Computed values

Crystal  Space group  Case  Theory  Remark  Result  measured
Cd₂Hg₂STe₃  Cm, monoclinic  (010) face, t_film = 9.0 Å  DFT-r2SCAN  -  average nearest-neighbor distance 2.645 angstrom; geometric slab thickness excluding atomic radii 7.495 angstrom; smallest interatomic separation 2.487 angstrom  -
ordered Ta₀.₈₇₅Nb₀.₁₂₅C  P2/m, monoclinic  neutral vacancy on the carbon sublattice (VC) (site 3 of 4), 32-atom host supercell, chemical potentials taken from the elemental phases  r2SCAN-L  doubtful: it includes the strain energy of another functional's geometry  defect formation energy 0.73 eV  -
SrGd2O4  Fd-3m  neutral Gd-on-Sr antisite, 28-atom cell, from the pure elements  DFT-PBEsol  -  defect formation energy 0.28 eV  -
Mg8S3O2SeTe2  Pmm2  -  DFT (LDA)  -  calculated band gap 0.00 eV  -
Mo₄GaTe₄S₄  I-4m2, tetragonal  chlorine at the sulfur position (ClS), 1/8 substitution  DFT-r2SCAN  doubtful: it includes the strain energy of another functional's geometry  substitutional energy 0.00 eV  -
AgAl₃  P4/nmm, tetragonal  (100) face, t_film = 10.1 Å  DFT-PBEsol  -  calculated band gap 0.00 eV  -
Ba₂CdSe₃  Pnma, orthorhombic  indium at the cadmium position (InCd), 1/8 substitution  DFT-r2SCAN  -  length of lattice vector a 9.280 angstrom; cell parameter along the b axis 4.581 angstrom; lattice constant c 18.02 angstrom; mean dopant-site bond length (CN = 4) 2.691 angstrom; atomic volume change ΔΩ/Ω0 0.645 %  -
MgCdZnTe₃  Cm, monoclinic  (010) face, t_film = 8.9 Å  mBEEF  -  VBM depth below vacuum 5.92 eV  -
IrPt  I41/amd  (001) surface, 11.6 Å film  DFT-HSE06  -  calculated band gap 0.00 eV  -
ZrAu  P4/mmm, tetragonal  -  DFT-PBEsol  -  density of states N(E) averaged over approximately EF ± 0.4 eV 0.923 states/eV per atom  -
In₂Al₅GaTe₃SeS₄  Cm, monoclinic  -  HSE06+D3  -  average distance d_avg from Te to the 3 nearest atoms 2.655 angstrom; average distance d_avg from Se to the 3 nearest atoms 2.591 angstrom  -
Ti₃NiS₆  R-3, rhombohedral  -  r2SCAN+rVV10  -  calculated band gap 0.00 eV  Ni0.3333TiS2 (alloy): band gap 0 eV (a metal, no gap)